First-principles data

At the HSE06+MBD-FI (on r2SCAN+rVV10's structures) level, monoclinic Sb$_2$TeSe$_2$ (space group No. 12) (scheme: MBD-FI, parts: chains) shows an interchain E$_b$ (HSE06+MBD-FI) of 366 meV/Å.